Computed values

r2SCAN molecular dynamics run on monolayer of MoS2, one impact of a neutral 50 eV Ar atom, incident at 75° from the normal, on a line that passes 1.18 Å from S at the top and 0.63 Å from S at the top, slab at 0 K, depths below the host's highest atom, negative above it (remark: one trajectory, not a mean) finished: depth z of the projectile 0.8 fs into the simulation = -3.64 Å, depth z of the projectile 5 fs into the simulation = -3.47 Å, depth z of the projectile 9.2 fs into the simulation = -3.30 Å, depth z of the projectile 13.4 fs into the simulation = -3.13 Å, depth z of the projectile 17.6 fs into the simulation = -2.97 Å, depth z of the projectile 21.8 fs into the simulation = -2.80 Å
hybrid DFT (HSE06) run on monoclinic HfO2 in P21/c, Ca on Hf's site next to interstitial Cu, charge 0, spin 1/2, about C1 symmetry, nucleus: O with 1 Cu at 1.90 Å, 2 Hf at 2.06 to 2.14 Å and 1 Ca at 2.33 Å, 1.9 Å from the atom with the most spin finished: p-projected spin magnetization within the atom's PAW sphere = 0.069 electrons
DFT (r2SCAN) run on interstitial Ni atom in a-SiO2 with an OH:Si ratio of 1:6, ensemble mean over amorphous models, lowest-energy site in each (remark: not checked against measurements; the glass is a bond-switching model) finished: (+/2+) double donor level above the valence band = 1.91 eV, (0/+) donor level above the valence band = 3.36 eV, (-/0) acceptor level above the valence band = 4.98 eV
DFT (r2SCAN) run on C_Si near the SiO2/4H-SiC polar-face interfaces (model 3), 5.1 Å into the amorphous SiO2 from interface 1, the Si face, (0001), of 4H-SiC against SiO2, at a site bonded to 4 O, Fermi level at the VBM of 4H-SiC, against graphite and Si (remark: one site in one model; not checked against measurements) finished: formation energy for a defect charge of 0 = 7.64 eV, formation energy for a defect charge of -1 = 10.55 eV
DFT (LDA) run on perovskite BaTiO3 with 6 Nd for Ba and 6 Al for Ti in 8 formula units, one quasi-random cell, stress-free, space group Ama2, pseudocubic axes a ≤ b ≤ c, single domain at 0 K and fixed strain (remark: the same calculation in r2SCAN+rVV10 missed its lab check) finished: average static dielectric constant = 31.6, static dielectric constant ε0 in the a direction = 34.0, static relative permittivity along the b axis = 30.4, c-axis static dielectric constant = 30.4
RPBE run on isolated Ta_ad on Cu(100) (biaxial tension, ε = 3%) (remark: the same calculation in r2SCAN+rVV10 missed its lab check on metal adatoms; the adatom is metastable, as it's lower once it enters or rearranges the surface; functionals disagree on its spin) finished: adatom adsorption energy, E_ads = E(slab+atom) − E(slab) − E(atom) = -3.955 eV
ωB97M-V/C-PCM//B3LYP-D4 run on the aqueous cleavage of the Si-Ge bond of SiF3-Ge(GeH3)3 (a cluster model of SiGe) by HF, 3 further explicit waters, etchant at 1 mol/L, associative path (remark: this method missed its lab check; the change with temperature is unreliable; B3LYP-D4 and ωB97M-V disagree, so the saddle may be misplaced; a lower path may exist; ωB97M-V's barriers for Ge and SiGe are far above those from measured etch rates) finished: decadic logarithm of the Eyring–Polanyi rate per bond in s⁻¹ at 80 °C with etchant at 1 mol dm⁻³ = -0.6
HSE06 on r2SCAN geometries run on a-InZnO (In:Zn = 1:3), In atom (bonded to 5 O at 2.09 to 2.24 Å), sample 7, generated by quenching, no defect introduced (remark: such values missed their lab check, which had only other elements; a learned potential made the glass) finished: ¹¹⁵In NMR quadrupolar coupling parameter C_Q = 371 MHz
r2SCAN-D4//rev-vdW-DF2 run on solid Sc(C13H28N3)(C5H5)2 (C13H28N3 has SMILES CC(C)N=C([N-]C(C)C)N(C(C)C)C(C)C), molecular solid, P21/c, 4 f.u. per primitive cell, assumed isostructural with the yttrium analogue (remark: the same calculation in rev-vdW-DF2 missed its lab check on differences between like compounds) finished: static sublimation energy without vibrational contributions = 123.7 kJ mol⁻¹, ΔH_sub(298 K) estimated as ΔE_static − 2RT = 118.8 kJ mol⁻¹, van der Waals (D4) contribution to the static-lattice sublimation energy = 86.1 kJ mol⁻¹
r2SCAN+rVV10 run on SnSe2 monolayer supported on a polar α-In2Se3-like Al2Se3 monolayer, 1×1 on 1×1 supercell, polar layer strained to match, on reversing its polarization from pointing away from SnSe2 to pointing toward it (remark: not checked against measurements; rough, as the gap is nearly or fully closed) finished: energy change per unit area = 0.42 meV/Å^2, change in electrostatic potential difference (top vacuum minus bottom vacuum) = 3.685 V, Δ[E_VBM(SnSe2) − E_VBM(polar layer)] = -1.811 eV, change in the SnSe2 conduction band edge measured from the polar layer's conduction band edge = -1.747 eV, change in the mean on-site electrostatic potential of SnSe2 referenced to that of the polar layer = 1.798 V
r2SCAN+rVV10 run on amorphous SiO2 with 4.1 OH per nm², band of the antisymmetric C-H stretch of CH3 bonded to N (the highest in wavenumber of 3 such; one mode per cell) at the reacting site before the step O-H* + (O)2Hf(NEtMe)2* → (O)3Hf(NEtMe)* + HNEtMe (earlier: Hf(NEtMe)4 binds at O-H and loses NEtMe as HNEtMe, then the grafted group loses NEtMe as HNEtMe to another O-H), 1.5 nm² cell (remark: such values missed their lab check in r2SCAN+rVV10; one small patch, and a learned potential made the glass) finished: harmonic vibrational wavenumber ν̃ = 3111 1/cm, fundamental frequency in the Morse oscillator model = 2975 1/cm, harmonic frequency ω of the deuterated analog (D for H) = 2301 1/cm
r2SCAN+rVV10 run on SiH3(NMe2) adsorbed on amorphous Si3N4 with 4.3 F and 4.3 NH per nm², coverage 0.86 × 10¹⁴ cm⁻², molecular state (remark: one small patch, and a learned potential made the glass; the surface is metastable, as it has a lower form) finished: surface preparation energy (distortion to the adsorption geometry) = 0.02 eV, adsorbate contribution to the deformation energy = 0.02 eV, adsorbate-slab interaction energy, excluding deformation energies = -0.71 eV, non-local dispersion part of the adsorption energy = -0.32 eV